Computed values

hybrid DFT (HSE06) gives monoclinic CaCdF<sub>2</sub>H<sub>2</sub>O<sub>2</sub> (space group #6) (remark: doubtful: it includes the strain energy of another functional's geometry) a mixing enthalpy with respect to Pmn21 CaHOF and Pmn21 CdHOF of -1.387 meV atom⁻¹.